CaCo2PtO6 in C2/m, temperature: 300 by Boltzmann equation in r2SCAN => κl,avg (300 K, phonon BTE, r2SCAN) 20.94 W/m-K, ratio of coherence conductivity κc to total lattice thermal conductivity κL at 300 K (BTE with the r2SCAN functional) 1 %
β-V₂O₅ in #11 by Boltzmann equation in r2SCAN+rVV10 => κl,avg (300 K, phonon BTE, r2SCAN) 6.86 W/m-K [expt.: V2O5 (Pmmn): thermal conductivity 4.4 W/(m K) (298 K)]